According to RPBE on r²SCAN+rVV10 geometries, Ru adatom on free-standing graphene with a tetravacancy (one C and its three nearest neighbours removed) (remark: the same calculation in r2SCAN+rVV10 missed its lab check) has a binding energy (at its deepest site, against the free atom, positive if bound) of 4.34 eV and an energy relative to an adatom on the pristine sheet (at its deepest site) of -3.42 eV.
At the ωB97M-V/SMD//B3LYP-D4 with 12 explicit outer waters level, aqueous [Ga(C2O4)(H2O)4]⁺ (octahedral, singlet, ligand bound by 2 carboxyl O; ligand, in any protonation state: oxalate) shows a total intrinsic atomic orbital charge on the outer waters of 0.58 e.
At the scalar-relativistic r²SCAN level, a single gas-phase pair of neutral K and Sb atoms (positive sign corresponds to δ+ on Sb, lowest electronic state obtained) shows a dipole moment (0.25 Å apart) of 2.64 D, a dipole moment (0.3 Å apart) of 4.45 D, a dipole moment (0.35 Å apart) of 2.36 D, a dipole moment (0.4 Å apart) of -3.45 D, a dipole moment (0.45 Å apart) of -3.66 D and a dipole moment (0.5 Å apart) of -3.58 D.
At the rev-vdW-DF2 level, W in place of one Ti atom 1.8 Å below the Si-terminated C54-TiSi2(111) surface (axes a < b < c) (remark: this method missed its lab check on pure metals; the clean surface is partly reconstructed) shows a substitution energy (W taken from solid W, Ti returned to solid Ti) of 1.22 eV and a segregation energy (from the like site 4.7 Å deep, negative if this site is favored) of 0.40 eV.
At the transition-state theory on optB88-vdW//r²SCAN+rVV10 level, the reaction Hf(NMe2)4 → HfC8H24N4(H2)* (in which the surface's O-H bond parts, with what it took from the surface in brackets; Hf(NMe2)4 = tetrakis(dimethylamido)hafnium) at a full inhibitor layer of (dimethylamino)trimethylsilane (bound by SiMe3(NMe2) + H* → SiC3H9* + C2H7N; 2.7 per nm²) on a-WO3 with 4.1 OH/nm² (W native oxide model) (at a gas pressure of 10 Pa, in a 1.46 nm² simulation cell) (remark: not checked against measurements; a higher saddle may lie on the way; from a constrained structure, not a true saddle; one patch of a glass that a learned potential made; the product can fall back, so it assumes a further step that takes 1 s; with estimated vibrations) shows a log10 of the net rate per site in s⁻¹, ignoring competing reactions (150 °C) of -35.8, a log10 of the net rate per site in s⁻¹, ignoring competing reactions (250 °C) of -32.6 and a log10 of the net rate per site in s⁻¹, ignoring competing reactions (350 °C) of -30.3.
According to LAK on r²SCAN geometries, an O atom (bonded to 4 Ga; 3.27 Å from the defect) at an O vacancy (charge +2; the missing O was bonded to 3 In and 1 Ga; nearest metals In at 2.2 Å, Ga at 2.3 Å, In at 2.3 Å, In at 2.8 Å and Ga at 3.1 Å) in amorphous indium-gallium oxide (3:1 In:Ga) (remark: such values missed their lab check; a learned potential made the glass) has a quadrupole coupling C_Q of ¹⁷O of -1.67 MHz.
At the ωB97M-V//ωB97X-D3(BJ) level, the gas-phase dissociative ionization e⁻ + SiMe(OH)3 → SiMe(OH)2 + OH⁺ + 2 e⁻ (remark: not checked against measurements) shows a thermochemical threshold energy at 0 K of 18.83 eV.
At the RPBE//r²SCAN+rVV10 level, the reaction HF(g) → F(surface) + 1/2 H2(g) on initially bare Al(110), after adsorbing 26.7 F per nm² (0.90 nm² cell) (remark: r2SCAN+rVV10 missed its lab check; a rebuilt layer, which a real surface needn't reach) shows a mean reaction energy (from zero up to this coverage) of -1.62 eV.
At the r²SCAN-D4/SMD//B3LYP-D4 with 12 explicit outer waters level, the dissociation equilibrium [Ru(C2HO4)(H2O)5]²⁺ ⇄ H⁺ + [Ru(C2O4)(H2O)4]⁺ + H2O in aqueous medium (ligand, in any protonation state: oxalate) (remark: the same calculation in ωB97M-V/SMD missed its lab check; the method's mean absolute error on like measurements is 2.6 log units; a structure keeps a stray imaginary mode) shows a pKa at 25 °C of -4.0.
At the DFT-r2SCAN level, V_O near the SiO2/Si0.75Ge0.25(001) interface, Si0.75Ge0.25 strained to Si (4.5 Å deep in the a-SiO2 layer measured from interface 2, bonded to 2 Si) (remark: one site in one model; shallow levels aren't counted) shows a stable charge across the gap of Si0.75Ge0.25 of 0.00 e.
At the PBE0-D3(BJ)//ωB97X-D3(BJ) level, gaseous IrCl2Br2⁺ (singlet, cation of: dibromodichloroiridium) shows an electronic energy of the triplet relative to the singlet of 0.36 eV.
At the r²SCAN+SOC + Boltzmann transport with a constant relaxation time level, the Rb-In compound RbIn4 in I4/mmm (r2SCAN-relaxed structure) (remark: the same calculation in r2SCAN missed its lab check on Hall coefficients for a constant mean free path; a component's sign depends on the scattering that is assumed; so anisotropic that a polycrystal's value can lie far from the mean) shows an ordinary weak-field Hall coefficient at 295 K (negative if electron-like) (field along a) of 1.62 ×10⁻¹⁰ m³/C, an ordinary weak-field Hall coefficient at 295 K (negative if electron-like) (field along c) of 1.69 ×10⁻¹⁰ m³/C and an ordinary weak-field Hall coefficient at 295 K (negative if electron-like) (averaged over directions) of 1.65 ×10⁻¹⁰ m³/C.
At the RPBE//r²SCAN+rVV10 level, the reaction Hf-O-H* + SiH3(NiPr2) → Hf-O-SiH3* + HNiPr2 (next cycle's ligand exchange; following O-H* + HfCl4 → O-HfCl3* + HCl and then O-HfCl3* + H2O → O-HfCl2(OH)* + HCl and then O-HfCl2(OH)* + H2O → O-HfCl(OH)2* + HCl and then O-HfCl(OH)2* + H2O → O-Hf(OH)3* + HCl; the grafted Hf is bonded to one O and one OH of the surface) on α-cristobalite SiO2(101) with 4.9 single silanols per nm² (1.63 nm² cell) (remark: r2SCAN+rVV10 missed its lab check on barriers) shows an activation barrier (from the adsorbed state) of 0.66 eV, a transition-state energy (relative to the separated reactants) of 0.94 eV, a reverse barrier (from the adsorbed products) of 1.24 eV and an overall barrier (largest rise from any state to a later one, desorption included) of 0.94 eV.
According to HSE06 (relaxed in HSE06), interstitial oxygen in amorphous indium gallium zinc oxide (In:Ga:Zn = 10:1:1) (O_a–O_b peroxo species when q = 0, r(O_a–In) = 2.28, 2.28 Å, r(O_b–Ga) = 1.92 Å, r(O_b–In) = 2.23, 2.60 Å) (remark: a learned potential made the glass; not checked against measurements, and a related check on crystals missed; one site in one model; includes a lasting rearrangement of the glass) has an effective correlation energy U of -0.54 eV.
At the RPBE//rev-vdW-DF2 level, the reaction Ta(CH3C(CH2)(CH3)N)(N(CH3)2)3* → Ta(N(CH3)2)3* + CH3C(CH2)(CH3)N* on Al-terminated Al3Ta(110) (remark: this method puts whole depositions too far uphill) shows a reaction energy (each species adsorbed separately) of 0.43 eV.
At the r²SCAN+rVV10//rev-vdW-DF2 level, breakdown of Si(CH3)2 already adsorbed on iridium (111) into SiCH3* and CH3* (remark: the same calculation in rev-vdW-DF2 missed its lab check) shows an activation barrier from the adsorbed reactant of 0.12 eV.